Computed values

Task: estimate the DFT-HSE06 result for the complex formed by a strontium atom occupying a hafnium lattice site and a nitrogen atom occupying an oxygen lattice site in ordered Hf₀.₅Zr₀.₅O₂ (space group Pc, #7) (polar orthorhombic phase, alternating Hf/Zr (001) layers, charge state 0, S = 1/2, O site coordinated by 2 Hf and 1 Zr (average distance 2.11 Å), approximately C1 symmetry).
Answer: net spin on all the Hf atoms 0.01 electrons, net spin on all the N atoms 0.75 electrons, net spin on all the O atoms 0.25 electrons, net spin on all the Sr atoms 0.00 electrons and net spin on all the Zr atoms 0.00 electrons

Q: What does r2SCAN+rVV10//rev-vdW-DF2 give for the reaction CH3CH* → CH3C* + H* on Si/Ti-terminated Ti5Si3(0001) (remark: not checked against measurements; run without spin, with rev-vdW-DF2's change with spin added; the program warned about an electronic state)?
A: The reaction energy (each species adsorbed separately) is -1.15 eV.

Task: estimate the rev-vdW-DF2 result for an ordered monolayer of the sulfonic acid C6H6O3S (R-SO3H → RSO3* + H*, R = phenyl, H* on a surface anion) on uncovered β-Ga₂O₃ (010) surface (molecular coverage 2.91 nm⁻², 2 per periodic cell) (remark: this kind of calculation missed its lab check; such changes were mostly too negative).
Answer: change in work function on coating (the step in the vacuum level, with no band bending) -0.85 eV

Q: What does ωB97X-D3(BJ) give for gas-phase oxidative addition of CH₃OH at Rh(hfac)(CO) to form RhH(CH₃O)(hfac)(CO) (hfac: hexafluoroacetylacetonate)?
A: The reaction entropy at 298 K and 1 bar is -171.2 J/(mol K) and the zero-point contribution to the reaction enthalpy is -0.8 kJ/mol.

Task: estimate the ωB97M-V//r2SCAN+rVV10 result for acetic acid adsorbed on hydroxylated monoclinic ZrO2(-111), with 2.3 terminal OH, 2.3 bridging OH and 2.3 H2O per nm² (0.75 intact molecules per nm²) (remark: not checked against measurements; at best metastable, as a reacted form is lower in r2SCAN+rVV10).
Answer: adsorption energy (negative if bound) -1.42 eV

Q: What does ωB97X-D3(BJ) give for Ir(acac)(CO)₂(g) + HBr(g) → IrBr(CO)₂(g) + Hacac(g) (Hacac: acetylacetone (enol), acac: acetylacetonate)?
A: The reaction entropy at 298 K and 1 bar is 57.8 J/(mol K) and the zero-point contribution to the reaction enthalpy is 9.3 kJ/mol.

Q: What does transition-state theory with Eckart tunneling on CCSD(T)//ωB97X-D3(BJ) give for the gas-phase reaction between WOF₄ and SiH₃ yielding WOF₃ and SiH₃F by abstraction (remark: not checked against measurements; a lower saddle may exist; strong spin-orbit coupling is left out; its basis overbinds saddles with such heavy atoms, so the barrier is probably too low)?
A: The log10 of the rate constant in cm³ molecule⁻¹ s⁻¹ (100 °C, high-pressure limit) is -17.6, the log10 of the rate constant in cm³ molecule⁻¹ s⁻¹ (200 °C, high-pressure limit) is -16.7, the log10 of the rate constant in cm³ molecule⁻¹ s⁻¹ (300 °C, high-pressure limit) is -16.0 and the log10 of the rate constant in cm³ molecule⁻¹ s⁻¹ (400 °C, high-pressure limit) is -15.6.

Task: estimate the DFT-r2SCAN result for WC (space group P6̄m2, #187) (WC-type, uniaxial compression along [21̄1̄0], other stress components relaxed).
Answer: distance between the W-C neighbours that the load stretches most (at 0% compressive strain) 2.199 Å, distance between the W-C neighbours that the load stretches most (at 0.8% compressive strain) 2.194 Å, distance between the W-C neighbours that the load stretches most (at 2% compressive strain) 2.187 Å, distance between the W-C neighbours that the load stretches most (at 4% compressive strain) 2.175 Å, distance between the W-C neighbours that the load stretches most (at 6% compressive strain) 2.164 Å and distance between the W-C neighbours that the load stretches most (at 8% compressive strain) 2.154 Å

Task: estimate the transition-state theory on RPBE with PBEsol's prefactor result for a single Sb adatom at a densely packed step edge of V(110) (remark: the same calculation in r2SCAN+rVV10 missed its lab check on barriers).
Answer: rate per path of hopping along the step's foot (25 °C) 1.4e+06 s⁻¹, rate per path of hopping along the step's foot (100 °C) 2.5e+07 s⁻¹, rate per path of hopping along the step's foot (250 °C) 6.6e+08 s⁻¹ and rate per path of hopping along the step's foot (400 °C) 4e+09 s⁻¹

Task: estimate the r2SCAN on HSE06 geometries result for Mn on Al's site in wurtzite AlN (space group P63mc) (charge -1, spin 5/2, about C3v symmetry, nucleus: N with 4 Al at 1.89 to 1.90 Å, 3.09 Å from the atom with the most spin) (remark: in a test radical the isotropic part was over 25% off the all-electron value).
Answer: isotropic ¹⁴N hyperfine coupling a 1.14 MHz and axial ¹⁴N hyperfine coupling b (A∥ = a + 2b) 0.30 MHz

Task: estimate the rev-vdW-DF2 result for an ordered monolayer of the phosphonic acid C8H19O3P (R-PO(OH)2 → RPO3H* + H*, R = octyl, H* on a surface anion) on bare α-Al2O3(1-102) (2.74 molecules per nm², 2 per cell) (remark: not checked against measurements; protons moved, so the layer isn't quite the equation's product).
Answer: reaction energy per molecule (from the uncoated surface and the gas, negative if favourable) -4.52 eV and reaction energy per area (from the uncoated surface and the gas, negative if favourable) -12.4 eV/nm²

Q: What does PBE0-D3(BJ) on r2SCAN+rVV10 geometries give for the reaction Ca-O + NH3 → Ca-NH2 + H-O of one molecule with one Ca-O bond in amorphous CaMgSi2O6 (at one 2.38 Å bond picked for a low transition state, with the attacked Ca bonded to 5 O, and the leaving O to 1 Si and 3 Ca at angles of 112°, 118° and 136° to the bond) (remark: barely checked against measurements; a learned potential made the glass; other bonds change too; probably about 0.2 eV too low, to judge by coupled cluster on molecules; the search is unsure in glasses with a metal)?
A: The transition-state energy (relative to the free gas and the empty glass) is 0.80 eV and the activation barrier (from the molecule's lowest state beside the bond) is 0.86 eV.

Q: What does DFT-PBEsol give for diffusion of the S_P-Vac_P complex in cubic GaP (path: the lowest for long-range travel, charge -2) (remark: a rival form or path lies close; not checked against measurements)?
A: The lowest principal value of the saddle's elastic dipole less the ground state's orientation average (positive if it expands the crystal) is -18.6 eV, the middle principal value of the saddle's elastic dipole less the ground state's orientation average (positive if it expands the crystal) is 7.5 eV and the highest principal value of the saddle's elastic dipole less the ground state's orientation average (positive if it expands the crystal) is 9.4 eV.

Q: What does DLPNO-CCSD(T)/CBS//B3LYP-D4 plus ωB97M-V/SMD solvation give for aqueous-phase oxidation of the silicon–hydrogen bond in SiH(OH)₂-H by peroxyacetic acid (explicit solvation by 3 extra waters, 1 molar etchant, oxidation in more than one elementary step) (remark: this method missed its lab check)?
A: The Gibbs energy barrier at 25 °C (largest rise from the reactants or any minimum reached first) is 96.8 kJ/mol and the log10 of the Eyring rate per bond in s⁻¹ (25 °C, 1 mol/L of etchant) is -4.2.

Q: What does rev-vdW-DF2 give for the reaction H₂* + Cl* → HCl* + H* on Ir(111) precovered with 7.8 Cl per nm² (periodic surface cell of 1.03 square nanometres) (remark: this method missed its lab check on clean surfaces' barriers; the layer rearranges into a higher form than its reference, and a lower one may exist; the search may have missed a lower arrangement of the layer; it binds differently on the clean surface; the clean surface's value is doubtful)?
A: The energy of the transition state less that on the clean surface, both relative to the gas is 0.88 eV.

Q: What does HSE06 on r2SCAN geometries give for an O atom (neighbours Ga at 1.86 Å (which has 4 O), Zn at 1.99 Å (4 O), Zn at 1.99 Å (2 O), Zn at 2.14 Å (5 O); 3.02 Å from the defect) at an O vacancy holding one H (charge 0; as H on metal; the missing O was bonded to 2 Ga and 1 Zn; nearest metals Ga at 1.7 Å, Zn at 2.0 Å, Ga at 2.9 Å, Zn at 3.0 Å and Zn at 3.3 Å) in non-crystalline Ga-Zn oxide of metal composition Ga:Zn = 1:5 (remark: a learned potential made the glass; it may ionize in a larger cell; this form is never the stable one in HSE06)?
A: The net s spin on the atom (in its PAW sphere) is 0.008 electrons and the net p spin on the atom (in its PAW sphere) is 0.030 electrons.

Q: What does rev-vdW-DF2 give for SiCl₃ adsorbed on Ni-terminated δ-Ni₂Si(100) (axes b < a < c) precovered with 7.6 O per nm² (periodic surface cell of 1.05 square nanometres) (remark: this method missed its lab check on clean surfaces; the surface itself rearranges; the layer rearranges into a higher form than its reference, and a lower one may exist; the layer has a lower arrangement that the search missed; may include a further rebuilding of the surface)?
A: The formation energy (against HCl(g), SiH4(g) and H2(g)) is -3.67 eV and the change in adsorption energy from the clean surface (positive if weaker) is 0.30 eV.

Task: estimate the RPBE on r2SCAN geometries result for dissolved Mg in VN (space group P-6m2) (rich limits set by the pure elements or spontaneous vacancies, ignoring other compounds) (remark: not checked against measurements; a structure wasn't relaxed in its final electronic state).
Answer: equilibrium activation energy of diffusion as an interstitial, from its most stable site (V-rich) 8.37 eV and equilibrium activation energy of diffusion as an interstitial, from its most stable site (N-rich) 10.32 eV

Task: estimate the HSE06 ΔSCF result for a Ga atom (bonded to 4 O at 1.81 to 1.91 Å; 3.0 Å from the defect's centre; 2.1 Å into the amorphous In3GaZn2O8 from the interface) at an O vacancy (charge +2; 0.6 Å into the amorphous In3GaZn2O8 from the interface) in a stack of amorphous Al2O3 on amorphous In3GaZn2O8 (remark: atoms' shifts narrowly missed their lab check; one small model of the interface; includes a wider rearrangement of the stack; atoms move off their sites).
Answer: core-level Ga 2p binding-energy shift (relative to the same atom without the defect) 0.09 eV

Task: estimate the HSE06 ΔSCF on r2SCAN+rVV10 geometries result for a Cl atom (in Cl3Hf; bonded to Hf; Cl-Hf 2.30 Å) of the adsorbed product of the step S-H* + HfCl4 → S-HfCl3* + HCl on SH/H-terminated Ge(100)-(2×1) (one of each per dimer, all SH on the same side of the dimer row) (0.78 nm⁻² coverage) (remark: not checked against measurements; the product may have lower forms).
Answer: core-level Cl 2p3/2 binding-energy shift (relative to Cl bonded to Hf in gaseous HfCl4) -1.79 eV

Task: estimate the DFT-r2SCAN result for hexagonal SiC (4H, P6₃mc) containing 3.8×10²⁰ In atoms/cm³ in place of 0.781% of the C atoms (periodic supercell, dopant charge state q = 0, h site next to 4 Si, undoped r2SCAN cell parameters, site point group 3m, SOC not included) (remark: not checked against measurements; another form is close in energy, and other methods may prefer it).
Answer: shift on doping of the lowest level into which the conduction band edge splits (majority spin) -0.078 eV, spectral weight of the lowest level into which the conduction band edge splits (majority spin) 27 %, shift on doping of the second-lowest level into which the conduction band edge splits (majority spin) 0.024 eV and spectral weight of the second-lowest level into which the conduction band edge splits (majority spin) 66 %

Task: estimate the optB86b-vdW on r2SCAN geometries result for vacancy-assisted platinum migration in TaN (space group P6̄2m, #189) (substituting for Ta, as a complex with a vacant Ta site) (remark: not checked against measurements; activation energies built on it missed their lab check).
Answer: migration barrier (along [001]) 3.57 eV, upper bound on the migration barrier (in all three dimensions) 5.32 eV and top of the highest hop in which the guest moves (above the lowest guest-vacancy pair) 3.57 eV

Task: estimate the RPBE result for an individual cobalt adatom on a two-monolayer pseudomorphic silver film on Mo(110) (remark: not checked against measurements; a lower site may have been missed; the added element's arrangement is assumed).
Answer: hopping diffusion barrier in the second easiest direction 0.191 eV and barrier for exchange with a surface atom 0.368 eV

Task: estimate the r2SCAN+rVV10 result for polar Pca2₁ ZrO₂ with cation-site fractions of 3.12% Sr and 3.12% Mo (fully relaxed, one Zr₃₀SrMoO₆₄ SQS, uniform shift-across (SA) switching path through Pbcm, O passing through the cation planes) (remark: not checked against measurements).
Answer: switching barrier 123.1 meV per formula unit, energy of the reversed state relative to the start, with the dopants left in place 1.0 meV per formula unit and spontaneous polarization (half the charge switched along c) 67.5 μC/cm²

Q: What does DFT-r2SCAN give for MgAl₂O₄ (space group Fd3̄m, #227) (spinel, (111)[112̄] shear, all other stress components relaxed) (remark: not checked against measurements; in r2SCAN an instability sets in before the peak)?
A: The engineering shear strain at the peak stress is 49 %.

Task: estimate the DFT-r2SCAN result for an O atom (bonded to 3 In and 1 Ga; 3.26 Å from the defect) at an O vacancy holding one H (charge -1; as H on metal; the missing O was bonded to 2 In and 2 Ga; nearest metals In at 1.8 Å, Ga at 2.0 Å, In at 2.1 Å, Ga at 2.5 Å and Ga at 3.7 Å) in non-crystalline In-Ga oxide of metal composition In:Ga = 1:2 (remark: not checked against measurements; a learned potential made the glass; metals trap two of the electrons, and in HSE06 such forms are almost never as stable as charge +1; without the cell's charged background, about 0.2 eV higher per unit of positive charge; with the core hole its sign may differ).
Answer: initial-state O 1s binding-energy shift (relative to its element's mean in the defect-free film) -0.33 eV and initial-state O 1s binding-energy shift (relative to the same atom without the defect) -0.15 eV

Task: estimate the DFT-HSE06 result for the complex formed by a nitrogen atom occupying an oxygen lattice site and a calcium atom occupying an yttrium lattice site in cubic Y₂O₃ (lowest-energy structure taken separately for each charge) (remark: the supercell may bias an open shell's anisotropy; not checked against measurements).
Answer: lowest principal value of the elastic dipole (positive if it expands the crystal) (charge +1, Fermi level at the valence band top) -2.2 eV, middle principal value of the elastic dipole (positive if it expands the crystal) (charge +1, Fermi level at the valence band top) 4.6 eV and highest principal value of the elastic dipole (positive if it expands the crystal) (charge +1, Fermi level at the valence band top) 10.0 eV

Q: What does DFT-r2SCAN give for the complex formed by a magnesium atom occupying a gallium lattice site and a boron atom occupying a gallium lattice site in alpha-GaN (charge 0, C1 symmetry, local vibrational mode: the 7th highest of 9, in a phonon gap) (remark: its lab check passed, but had no case like this)?
A: The harmonic wavenumber is 432 cm-1 and the harmonic wavenumber (¹⁰B in place of ¹¹B at the defect's B) is 436 cm-1.

Task: estimate the PBEsol on HSE06 geometries result for the complex formed by a titanium atom occupying a silicon lattice site and a sulfur atom occupying a carbon lattice site in 4H-SiC (4H structure, defect charge +1, electron spin 1/2, C and Si lattice sites both quasicubic, nearly Cs-symmetric) (remark: not fully relaxed).
Answer: net spin on all the C atoms 0.17 electrons, net spin on all the S atoms 0.04 electrons, net spin on all the Si atoms 0.21 electrons and net spin on all the Ti atoms 0.57 electrons

Q: What does harmonic transition-state theory on RPBE//rev-vdW-DF2 give for the reaction WOF4* → WOF3* + F* on Si-terminated tetragonal WSi2(112) precovered with 6.4 Cl per nm² (1.24 nm² cell) (remark: the layer has a lower arrangement that the search missed; the surface itself rearranges; may include a further rebuilding of the surface; may be too fast, as any rise to the separated fragments isn't counted)?
A: The log10 of the reaction probability per collision from the gas (300 °C, if the layer doesn't block it) is -15.7.

Q: What does DFT-r2SCAN give for monoclinic β-Ga₂O₃ (C2/m) with 2.5% of the Ga atoms replaced by Ta (9.5×10²⁰ cm⁻³) (periodic neutral impurity centers of C_1h symmetry, 6 O in the first coordination shell, pristine r2SCAN lattice vectors, non-SOC calculation) (remark: the same calculation in HSE06 missed its lab check)?
A: The rise of the absorption edge (undoped host with as many electrons in rigid bands) is 1.048 eV, the optical effective mass (undoped host with as many electrons in rigid bands) is 0.426 m_e and the unscreened plasma energy (undoped host with as many electrons in rigid bands) is 1.76 eV.

Q: What does HSE06-D3//r2SCAN+rVV10 give for SiMe3Cl adsorbed on diamond(111), with one H on each top C atom (1.14 intact molecules per nm²) (remark: not checked against measurements)?
A: The adsorption energy (negative if bound) is -0.39 eV.